Computed values

transition-state theory on optB88-vdW//r2SCAN+rVV10 run on amorphous HfO2 with 6.7×10¹⁴ OH/cm², reaction [C4H9S]* + LaCp3 → C5H5* + [C4H9S]La(C5H5)2* (LaCp3 = tris(cyclopentadienyl)lanthanum) at a full inhibitor layer of butanethiol (bound by BuSH + OH* → C4H9S* + H2O; 3.3 per nm²), 1.19 nm² periodic slab, gas held at 10 Pa (remark: not checked against measurements; an unconfirmed saddle; in the adsorbed product the ligand only bridges to the surface; one patch of a glass that a learned potential made; with estimated vibrations) finished: log10 of the rate constant of the reverse reaction in s⁻¹ at 250 °C = 7.3